Simulation summary

At the DFT-PBEsol level, the (100) surface of Fe3N2 [Pnma] (11.4 Å film) (remark: doubtful) shows a mean nearest-neighbor separation of 1.870 Å, a separation of the film's two opposite outermost atomic planes of 11.57 Å and a closest atom–atom distance of 1.763 Å.
According to vdW-DF2, CsTiO₆I(112̄0) [No. 149] (10.4 Å film) has an ionisation energy of 7.8 eV.
According to DFT-HSE06, neutral antisite Ta on the Hf sublattice in HfTaB₄ [No. 191] (54-atom cell, from the pure elements) (remark: doubtful: it includes the strain energy of another functional's geometry) has an E_f of 1.2 eV.
At the DFT-r2SCAN level, Ag₂HgSnSe₂Te₂ [No. 42] shows a computed VBM–CBM gap of 0.0 eV.